First-principles data

Within r²SCAN on r²SCAN+rVV10 geometries, a Si atom (in C4H11OSi; bonded to O and 2 C, and to O of the surface) of the adsorbed product of the step O-H* + SiMe3(OEt) → O-SiMe2(OEt)* + CH4 on SiO₂(101) (α-cristobalite, single SiOH: 4.9 nm⁻²) (surface coverage 0.61 nm⁻²) (remark: the product may have lower forms) is found to have a ground-state partial charge on Si from Bader analysis of 3.00 e, a QTAIM charge of Si in the presence of the core hole, including the hole's charge of 2.58 e and an adsorbate's uptake of Bader electrons in response to core ionisation (overstates the charge transfer) of 0.20. A surface Si atom (bonded to 3 Si, and to O of the adsorbate; 1.4 Å below the adsorbate-free surface's top heavy atom) beside reacted N2O (split into N2 (with no bond to the surface) and O (on Si)) on bare Si(100) in the p(2×2) buckled-dimer reconstruction (surface coverage 0.85 nm⁻²) was studied in r²SCAN on r²SCAN+rVV10 geometries (remark: other products may be lower), where its ground-state partial charge on Si from Bader analysis equals 0.72 e and its QTAIM charge of Si in the presence of the core hole, including the hole's charge equals -0.30 e.